Simulation summary

Fe2Ir(110) (space group C2/m, no. 12), 10.5 Å thick film | DFT (LDA) | work function: 4.3 eV
MnCoPtAl (space group F-43m) | DFT (LDA) | density of states within about 0.2 eV of the Fermi level: 0.331 states/eV per atom | mean Fermi velocity: 5.402 10⁵ m/s | spin polarisation near the Fermi level: 34.73 % | largest spin moment on one atom: 3.438 μB
MgSi2O5(001) (space group Cmcm, no. 63), 19.2 Å thick film | rVV10 | ionization energy: 7.4 eV
TiMo8 (space group C2/m), (010) surface, 8.8 Å film | DFT (PBEsol) | work function: 4.6 eV
Zr5Rh4Cu (space group P4/mmm), (110) surface, 9.3 Å film | r²SCAN+SOC | work function: 3.8 eV
CsNa2Bi(0001) (space group P-3m1, no. 164), 11.4 Å thick film | DFT (r2SCAN) | computed smallest direct gap: 0.280 eV
NbZnGa (space group P4/nmm), (100) surface, 3.7 Å film | DFT (PBEsol) | surface energy: 1.9 J/m²
LaScO3 (space group P-6m2, no. 187) | mBEEF | electron effective mass: 0.58 electron masses